Calculated properties

DFT (r2SCAN) gives a substitutional Ge atom in hcp titanium (remark: the same calculation in PBEsol missed its lab check) a P_min, lowest principal value of the elastic dipole tensor Pij (P > 0 for expansion) of -3.9 eV, an intermediate eigenvalue of the elastic dipole tensor (positive for lattice expansion) of -3.9 eV and a largest principal value of the elastic dipole tensor (positive for lattice expansion) of -3.2 eV.
DD-r²SCAN gives Al on Ge's site in α-quartz GeO2 [P3121] (in its lowest form at each charge) (remark: the supercell may bias an open shell's anisotropy; not checked against measurements) a minimum eigenvalue of the elastic dipole tensor P(q = +1), electron chemical potential at the VBM (positive for a defect that expands the host) of -0.5 eV, a middle eigenvalue of the elastic dipole tensor, charge state +1, EF at the valence band maximum (positive for lattice expansion) of 0.7 eV and a maximum eigenvalue of the elastic dipole tensor Pij for q = +1 and EF = E_VBM (positive = expansive) of 2.6 eV.
DFT (r2SCAN) predicts that a Li interstitial defect in wurtzite aluminum nitride (minimum-energy geometry along the jump path) (remark: not checked against measurements) has a minimum eigenvalue of the elastic dipole tensor P(q = +1), electron chemical potential at the VBM (positive for a defect that expands the host) of 2.6 eV, a middle eigenvalue of the elastic dipole tensor, charge state +1, EF at the valence band maximum (positive for lattice expansion) of 2.6 eV and a maximum eigenvalue of the elastic dipole tensor Pij for q = +1 and EF = E_VBM (positive = expansive) of 10.5 eV.
DFT (r2SCAN) predicts that a C interstitial defect in wurtzite beryllium oxide [No. 186] (minimum-energy geometry along the jump path) (remark: a rival form or path lies close; not checked against measurements) has a minimum eigenvalue of the elastic dipole tensor P(q = -2), electron chemical potential at the VBM (positive for a defect that expands the host) of 17.0 eV, a middle eigenvalue of the elastic dipole tensor, charge state -2, EF at the valence band maximum (positive for lattice expansion) of 27.5 eV and a maximum eigenvalue of the elastic dipole tensor Pij for q = -2 and EF = E_VBM (positive = expansive) of 39.4 eV.
DFT (r2SCAN) gives C on Si's site next to interstitial H in 4H-SiC [P63mc] (in its lowest form at each charge) (remark: not checked against measurements) a minimum eigenvalue of the elastic dipole tensor P(q = +1), electron chemical potential at the VBM (positive for a defect that expands the host) of -15.3 eV, a middle eigenvalue of the elastic dipole tensor, charge state +1, EF at the valence band maximum (positive for lattice expansion) of -9.1 eV and a maximum eigenvalue of the elastic dipole tensor Pij for q = +1 and EF = E_VBM (positive = expansive) of 10.0 eV.
RPBE predicts that interstitial He in fcc Ir [Fm-3m] (in the lowest form on its migration path) (remark: the same calculation in PBEsol missed its lab check) has a P_min, lowest principal value of the elastic dipole tensor Pij (P > 0 for expansion) of 11.6 eV, an intermediate eigenvalue of the elastic dipole tensor (positive for lattice expansion) of 16.3 eV and a largest principal value of the elastic dipole tensor (positive for lattice expansion) of 22.8 eV.
hybrid DFT (HSE06) gives a substitutional Cr impurity at the Si site in disilicon dinitride oxide [No. 36] (most stable geometry for each charge state) (remark: the supercell may bias an open shell's anisotropy; not checked against measurements) a minimum eigenvalue of the elastic dipole tensor P(q = -1), electron chemical potential at the VBM (positive for a defect that expands the host) of 5.6 eV, a middle eigenvalue of the elastic dipole tensor, charge state -1, EF at the valence band maximum (positive for lattice expansion) of 8.6 eV and a maximum eigenvalue of the elastic dipole tensor Pij for q = -1 and EF = E_VBM (positive = expansive) of 16.0 eV.
DFT (PBEsol) predicts that a Fe interstitial defect in diamond (carbon) (minimum-energy geometry along the jump path) (remark: the same calculation in r2SCAN missed its lab check) has a minimum eigenvalue of the elastic dipole tensor P(q = +1), electron chemical potential at the VBM (positive for a defect that expands the host) of 20.2 eV, a middle eigenvalue of the elastic dipole tensor, charge state +1, EF at the valence band maximum (positive for lattice expansion) of 36.3 eV and a maximum eigenvalue of the elastic dipole tensor Pij for q = +1 and EF = E_VBM (positive = expansive) of 68.9 eV.
DFT (r2SCAN) gives a substitutional Si impurity at the Zr site adjacent to an O self-interstitial in monoclinic zirconia [No. 14] (most stable geometry for each charge state) (remark: not checked against measurements) a minimum eigenvalue of the elastic dipole tensor P(q = -2), electron chemical potential at the VBM (positive for a defect that expands the host) of -14.0 eV, a middle eigenvalue of the elastic dipole tensor, charge state -2, EF at the valence band maximum (positive for lattice expansion) of -4.0 eV and a maximum eigenvalue of the elastic dipole tensor Pij for q = -2 and EF = E_VBM (positive = expansive) of 9.9 eV.
hybrid DFT (HSE06) predicts that a substitutional F impurity at the O site adjacent to an O vacancy defect in monoclinic hafnium oxide [No. 14] (most stable geometry for each charge state) (remark: the pair may not be bound; the supercell may bias an open shell's anisotropy; not checked against measurements) has a minimum eigenvalue of the elastic dipole tensor P(q = +2), electron chemical potential at the VBM (positive for a defect that expands the host) of -5.7 eV, a middle eigenvalue of the elastic dipole tensor, charge state +2, EF at the valence band maximum (positive for lattice expansion) of 1.6 eV and a maximum eigenvalue of the elastic dipole tensor Pij for q = +2 and EF = E_VBM (positive = expansive) of 3.3 eV.
DFT (r2SCAN) predicts that a substitutional Zr impurity at the Ta site in theta-tantalum nitride [No. 187] (remark: a doubtful electronic state; not checked against measurements) has a P_min, lowest principal value of the elastic dipole tensor Pij (P > 0 for expansion) of 6.1 eV, an intermediate eigenvalue of the elastic dipole tensor (positive for lattice expansion) of 7.6 eV and a largest principal value of the elastic dipole tensor (positive for lattice expansion) of 7.6 eV.
hybrid DFT (HSE06) gives a substitutional Mg impurity at the Al site in corundum (alumina) (most stable geometry for each charge state) (remark: the supercell may bias an open shell's anisotropy; not checked against measurements) a minimum principal component of the elastic dipole tensor for q = 0 (positive = expansive) of 5.8 eV, an intermediate eigenvalue of the elastic dipole tensor in charge state 0 (positive for lattice expansion) of 9.8 eV and a P1 in the 0 charge state (elastic dipole principal values ordered P1 ≥ P2 ≥ P3, positive for dilatation of the crystal) of 10.5 eV.
hybrid DFT (HSE06) predicts that P on Si's site in beta-Si3N4 [P63/m] (in its lowest form at each charge) (remark: not checked against measurements) has a minimum eigenvalue of the elastic dipole tensor P(q = -1), electron chemical potential at the VBM (positive for a defect that expands the host) of -5.2 eV, a middle eigenvalue of the elastic dipole tensor, charge state -1, EF at the valence band maximum (positive for lattice expansion) of 3.7 eV and a maximum eigenvalue of the elastic dipole tensor Pij for q = -1 and EF = E_VBM (positive = expansive) of 10.3 eV.
hybrid DFT (HSE06) predicts that a Tc interstitial defect in diamond cubic silicon [No. 227] (most stable geometry for each charge state) has a minimum principal component of the elastic dipole tensor for q = 0 (positive = expansive) of -0.2 eV, an intermediate eigenvalue of the elastic dipole tensor in charge state 0 (positive for lattice expansion) of 1.1 eV and a P1 in the 0 charge state (elastic dipole principal values ordered P1 ≥ P2 ≥ P3, positive for dilatation of the crystal) of 1.1 eV.
DD-r²SCAN predicts that interstitial H next to interstitial O in hexagonal La2O3 [P-3m1] (in its lowest form at each charge) (remark: not checked against measurements) has a minimum eigenvalue of the elastic dipole tensor P(q = +1), electron chemical potential at the VBM (positive for a defect that expands the host) of 9.2 eV, a middle eigenvalue of the elastic dipole tensor, charge state +1, EF at the valence band maximum (positive for lattice expansion) of 16.4 eV and a maximum eigenvalue of the elastic dipole tensor Pij for q = +1 and EF = E_VBM (positive = expansive) of 22.1 eV.
DFT (r2SCAN) predicts that Mg on Zn's site next to interstitial O in InGaZnO4 [P2/m] (with its cations ordered, in its lowest form at each charge) (remark: the supercell may bias an open shell's anisotropy; not checked against measurements) has a minimum eigenvalue of the elastic dipole tensor P(q = +1), electron chemical potential at the VBM (positive for a defect that expands the host) of 8.2 eV, a middle eigenvalue of the elastic dipole tensor, charge state +1, EF at the valence band maximum (positive for lattice expansion) of 9.9 eV and a maximum eigenvalue of the elastic dipole tensor Pij for q = +1 and EF = E_VBM (positive = expansive) of 13.9 eV.
hybrid DFT (HSE06) gives a substitutional F impurity at the O site adjacent to a H interstitial defect in B1 magnesium oxide (most stable geometry for each charge state) (remark: the pair may not be bound; not checked against measurements) a minimum eigenvalue of the elastic dipole tensor P(q = +2), electron chemical potential at the VBM (positive for a defect that expands the host) of 5.1 eV, a middle eigenvalue of the elastic dipole tensor, charge state +2, EF at the valence band maximum (positive for lattice expansion) of 10.4 eV and a maximum eigenvalue of the elastic dipole tensor Pij for q = +2 and EF = E_VBM (positive = expansive) of 10.6 eV.
DFT (PBEsol) predicts that a substitutional W atom in alpha-cobalt (remark: the same calculation in RPBE missed its lab check) has a P_min, lowest principal value of the elastic dipole tensor Pij (P > 0 for expansion) of 4.2 eV, an intermediate eigenvalue of the elastic dipole tensor (positive for lattice expansion) of 5.7 eV and a largest principal value of the elastic dipole tensor (positive for lattice expansion) of 5.7 eV.
DD-r²SCAN predicts that a substitutional F impurity at the O site adjacent to a H interstitial defect in zirconium silicate [No. 141] (most stable geometry for each charge state) (remark: the pair may not be bound; not checked against measurements) has a minimum eigenvalue of the elastic dipole tensor P(q = +2), electron chemical potential at the VBM (positive for a defect that expands the host) of -1.4 eV, a middle eigenvalue of the elastic dipole tensor, charge state +2, EF at the valence band maximum (positive for lattice expansion) of 6.2 eV and a maximum eigenvalue of the elastic dipole tensor Pij for q = +2 and EF = E_VBM (positive = expansive) of 13.9 eV.
RPBE gives a substitutional Ni impurity at the Sc site in L12 scandium trialuminide [No. 221] (remark: not checked against measurements) a P_min, lowest principal value of the elastic dipole tensor Pij (P > 0 for expansion) of -3.8 eV, an intermediate eigenvalue of the elastic dipole tensor (positive for lattice expansion) of -3.8 eV and a largest principal value of the elastic dipole tensor (positive for lattice expansion) of 0.6 eV.
DFT (PBEsol) gives an O interstitial defect in fluorite-type nickel disilicide (minimum-energy geometry along the jump path) (remark: not checked against measurements) a P_min, lowest principal value of the elastic dipole tensor Pij (P > 0 for expansion) of 3.7 eV, an intermediate eigenvalue of the elastic dipole tensor (positive for lattice expansion) of 9.3 eV and a largest principal value of the elastic dipole tensor (positive for lattice expansion) of 20.9 eV.
DFT (r2SCAN) predicts that an O interstitial defect in cubic zinc sulfide (minimum-energy geometry along the jump path) (remark: not checked against measurements) has a minimum principal component of the elastic dipole tensor for q = 0 (positive = expansive) of 2.9 eV, an intermediate eigenvalue of the elastic dipole tensor in charge state 0 (positive for lattice expansion) of 3.2 eV and a P1 in the 0 charge state (elastic dipole principal values ordered P1 ≥ P2 ≥ P3, positive for dilatation of the crystal) of 10.9 eV.
DFT (r2SCAN) predicts that a substitutional Co impurity at the Ti site in C54 titanium disilicide (remark: not checked against measurements) has a P_min, lowest principal value of the elastic dipole tensor Pij (P > 0 for expansion) of -9.1 eV, an intermediate eigenvalue of the elastic dipole tensor (positive for lattice expansion) of -7.4 eV and a largest principal value of the elastic dipole tensor (positive for lattice expansion) of -5.1 eV.
DFT (r2SCAN) gives a Pd interstitial defect in monoclinic gallium oxide (minimum-energy geometry along the jump path) (remark: not checked against measurements) a minimum principal component of the elastic dipole tensor for q = 0 (positive = expansive) of 14.0 eV, an intermediate eigenvalue of the elastic dipole tensor in charge state 0 (positive for lattice expansion) of 21.6 eV and a P1 in the 0 charge state (elastic dipole principal values ordered P1 ≥ P2 ≥ P3, positive for dilatation of the crystal) of 23.2 eV.